Calculations on the wet-etch step in which aqueous OH⁻ cleaves the Ge-H bond of the Ge cluster model GeH(GeH3)F-H (3 further explicit waters, etchant at 1 mol/L, associative path) with B3LYP-D4/C-PCM (remark: this method missed its lab check; rough, as its top isn't a saddle; ωB97M-V's barriers for Ge and SiGe are far above those from measured etch rates) yield a G(top) − G(bottom) at 25 °C for the two points that set the ωB97M-V barrier of 104.6 kJ/mol.

With HSE06, we obtain for As replacing O (As_O) in β-Ga2O3 (charge 0, spin 1/2, on the O site with 3 Ga at a mean 1.91 Å, about Cs symmetry, nucleus: Ga with 4 O at 1.84 to 1.87 Å, 3.02 Å from the atom with the most spin, mean of 2 alike) (remark: this charge is never the stable one; the isotropic part lacks core polarization) an isotropic hf interaction constant a of ⁶⁹Ga of -29.3 MHz and a dipolar hyperfine coupling T(⁶⁹Ga) (A∥ = A_iso + 2T) of 1.77 MHz.

Calculations on an O atom (bonded to 2 In and 1 Zn; to 2 In and 2 Zn without the defect; 2.99 Å from the defect) at an O vacancy (charge +2; the missing O was bonded to 1 In and 2 Ga; nearest metals In at 2.3 Å, Ga at 2.5 Å, Zn at 2.9 Å, Ga at 3.1 Å and Ga at 3.5 Å) in amorphous InGaZnO4 of low density (5.53 g/cm³) with r2SCAN (remark: such values missed their lab check; a learned potential made the glass) yield a ¹⁷O quadrupole coupling constant (C_Q) of -5.19 MHz and an electric field gradient asymmetry parameter of 0.65.

Calculations on hydrogen loss from adsorbed CH3CH2CH3 (CH3CH2CH3* → CH3CH2CH2* + H*) on the Si/Ti-terminated C54-TiSi2(131) slab with bulk axes a < b < c with harmonic transition-state theory on RPBE//rev-vdW-DF2 (remark: the barrier may be too low, as DFT didn't follow the whole path) yield a log₁₀ of the forward rate constant k_f (s⁻¹) at 200 °C of 1.6, a log₁₀ of the forward rate constant k_f (s⁻¹) at 300 °C of 3.4, a log₁₀ of the forward rate constant k_f (s⁻¹) at 400 °C of 4.6, a 300 °C reverse rate constant per site at unit coverages, log10(k/s⁻¹) of 8.6 and a log10 of the reactive sticking probability at 300 °C of -12.5.

Calculations on the gas-phase reaction Mg(acac)2(OMe2) → Mg(acac)2 + Me2O (acac: acetylacetonato) with PBE0-D3(BJ) (remark: not checked against measurements) yield a BDE at 298 K of 40.3 kJ/mol and a ΔS(298 K, 1 bar) for the reaction of 144 J/(mol K).

With DLPNO-CCSD(T)/CBS//B3LYP-D4 plus ωB97M-V/SMD solvation, we obtain for the aqueous cleavage of the Si-Si bond of Si(BH3⁻)(SiH3)(OH)-SiH3 (a cluster model of silicon with boron) by HF (3 further explicit waters, etchant at 1 mol/L, direct path with no adduct) (remark: this method missed its lab check; in ωB97M-V/SMD it lies below a neighboring minimum, so is no barrier from that side) a TS2 free energy vs. free reactants (2 H transfers, 25 °C) of 70.8 kJ/mol.

With RPBE//rev-vdW-DF2, we obtain for the cyclic fragment cyclo[CH2CH2CH2CH2CH2CH2] adsorbed on Si-terminated WSi2(112) in its tetragonal form (remark: the same calculation in rev-vdW-DF2 missed its lab check) an adsorption energy (negative values indicate binding) of 0.25 eV and a formation energy (reference species: CH4(g), H2(g)) of 4.96 eV.

With r2SCAN, we obtain for Ca on Ga's site next to Li on Ga's site in wurtzite GaN (space group P63mc) (charge -2, Cs symmetry, local vibrational mode: the 4th highest of 5 found about its light atoms, in a phonon gap) (remark: its lab check passed, but had no case like this; the defect has a further local mode, which wasn't calculated; further local modes may be missing) an isotope shift Δω of the harmonic mode frequency for the ⁶Li defect relative to the ⁷Li defect of 8.0 cm-1.

With r2SCAN+rVV10, we obtain for the band of the bend of OH bonded to Si (the highest in wavenumber of 3 such; one mode per cell) at the reacting site before the step O-H* + SiMe3Cl → O-SiMe3* + HCl on amorphous SiO2 surface carrying 4.1 × 10¹⁴ OH/cm² (1.5 nm² cell) (remark: not checked against measurements; one small patch, and a learned potential made the glass) an I_IR per cell (E ⊥ surface) of 8.9 km/mol.

With PBEsol + Boltzmann transport with a constant mean free path, we obtain for LuNi4P2 (space group P42/mnm) (r2SCAN structure) (remark: the same calculation in r2SCAN missed its lab check) a Hall carrier density at 295 K from the absolute value of the average Hall coefficient of 2.36 ×10²² cm⁻³ and a μ_Hall/ℓ (T = 295 K, MFP ℓ in nm) of 1.59 cm²/(V s).

Calculations on gaseous SnMeBr (name: bromo(methyl)tin) with ωB97M-V//ωB97X-D3(BJ) (remark: not checked against measurements) yield an IP_vert of 8.71 eV, an adiabatic ionization energy of 8.44 eV, an EA_v of 1.08 eV, an EA_adiab of 1.26 eV and a negative-ion vertical detachment energy of 1.34 eV.

With r2SCAN+rVV10, we obtain for a 3-atom Au cluster on Ru(0001), with a full layer of H in fcc hollows (remark: this method missed its lab check; reactions weren't searched for, so a lower one may exist) a relative energy of the surface-bond-cleaving geometry versus the lowest-lying intact geometry of 0.07 eV.